First-principles data

Formula & Functional & Adsorption energy of the last-adsorbed oxygen atoms [eV] & Average O adsorption energy [eV] \\
\hline
oxygen adsorbed on Ru(0001) after dosing 3 L O2 at 200 K & PET-MAD (a learned potential) & -2.78 & -3.28 \\
O/Pt(1 ML)/Ru(0001) (100 L O2 dosed at 300 K) & the mean of r2SCAN and BEEF-vdW & -0.368 & -0.309 \\
oxygen adsorbed on Rh(111) after dosing 100 L O2 at 700 K & PET-MAD (a learned potential) & -1.60 & -2.45 \\